CaCdGe (P4/nmm) by PBEsol => density of states within about 0.4 eV of the Fermi level 0.270 states/eV per atom
Ba2HfMoO6 (Fm-3m), neutral Ba vacancy, 40-atom cell by OFR2 => density of states within about 0.4 eV of the Fermi level 0.398 states/eV per atom, spin polarisation near the Fermi level 31.93 %, net spin moment of the cell 2.577 μB, largest spin moment on one atom 0.516 μB